CHCHCCCHO on Mo(321) was studied in rev-vdW-DF2, where its nearest surface Mo distance from adsorbate C equals 2.13 Å, its nearest surface Mo distance from adsorbate O equals 2.12 Å, its largest C-H bond length inside the adsorbate equals 1.12 Å, its r_max(C–C), adsorbate-internal bonds equals 1.47 Å and its C–O bond length in the adsorbate equals 1.37 Å.